Calculated properties

r²SCAN run on Sr2Au3Ag4 in Fmmm finished: density of states within about 0.2 eV of the Fermi energy = 0.332 states/eV per atom
LDA (VWN) run on Hf4Pd5In in P4/mmm finished: density of states within about 0.2 eV of the Fermi energy = 0.796 states/eV per atom
revTPSS run on ZrTe3 in Cmcm, at 4.5 GPa finished: density of states within about 0.2 eV of the Fermi energy = 0.284 states/eV per atom
GGA-PBEsol run on Al2SnN in P63/mmc finished: density of states within about 0.2 eV of the Fermi energy = 0.299 states/eV per atom